Computed values

Compound, Space group, Theory, Result
Na3CeSn2Se6, C2/m, r2SCAN+rVV10, average Bader charge of Na 0.85 e; average Bader charge of Ce 1.83 e; average Bader charge of Sn 1.08 e; average Bader charge of Se -1.09 e
monoclinic La3Ni2Sn4, C2/m, r2SCAN meta-GGA, average Bader charge of La 1.51 e; average Bader charge of Ni -0.70 e; average Bader charge of Sn -0.78 e
triclinic TlCoS4, P-1, r2SCAN+rVV10, average Bader charge of Tl 0.61 e; average Bader charge of Co 0.73 e; average Bader charge of S -0.34 e
Ac2MnSbS6, P21/c, r2SCAN meta-GGA, average Bader charge of Mn 1.29 e; average Bader charge of Ac 2.13 e; average Bader charge of Sb 1.41 e; average Bader charge of S -1.16 e
monoclinic Ni2PdPt6, C2/m, r2SCAN meta-GGA, average Bader charge of Ni 0.54 e; average Bader charge of Pd 0.01 e; average Bader charge of Pt -0.18 e
Ta2ZnAl3, P63/mmc, r2SCAN meta-GGA, average Bader charge of Ta 0.25 e; average Bader charge of Zn -1.50 e
triclinic C10H10Br4I2N2O2U, P-1, r2SCAN+rVV10, average Bader charge of N -1.35 e; average Bader charge of H 0.21 e; average Bader charge of U 2.78 e; average Bader charge of C 0.17 e; average Bader charge of O -0.93 e; average Bader charge of I 0.23 e
monoclinic Tl2ThCl6, P21/c, r2SCAN+rVV10, average Bader charge of Tl 0.77 e; average Bader charge of Th 2.59 e; average Bader charge of Cl -0.69 e
tetragonal MnRhCu2, P4/mmm, r2SCAN meta-GGA, average Bader charge of Mn 0.80 e; average Bader charge of Rh -0.67 e; average Bader charge of Cu -0.06 e
orthorhombic Ba3Ag9Ga2, Immm, r2SCAN meta-GGA, average Bader charge of Ba 1.25 e; average Bader charge of Ag -0.41 e; average Bader charge of Ga -0.02 e
TlBa2YF8, I-4m2, r2SCAN meta-GGA, average Bader charge of Tl 0.87 e; average Bader charge of Ba 1.72 e; average Bader charge of Y 2.43 e; average Bader charge of F -0.84 e
Sc2FeGeSi, C2/m, r2SCAN meta-GGA, average Bader charge of Sc 1.51 e; average Bader charge of Fe -0.38 e; average Bader charge of Ge -1.06 e; average Bader charge of Si -1.59 e
U2PS, R-3m, r2SCAN meta-GGA, average Bader charge of U 1.61 e; average Bader charge of P -1.74 e; average Bader charge of S -1.48 e
orthorhombic Au2In, Cmc21, r2SCAN meta-GGA, average Bader charge of Au -0.43 e; average Bader charge of In 0.87 e
monoclinic Rb3Sr2PaS6, C2/m, r2SCAN+rVV10, average Bader charge of Rb 0.80 e; average Bader charge of Sr 1.53 e; average Bader charge of Pa 2.38 e; average Bader charge of S -1.31 e
cubic Al3TiN4, Pm-3m, r2SCAN meta-GGA, average Bader charge of Al 2.53 e; average Bader charge of Ti 1.87 e; average Bader charge of N -2.37 e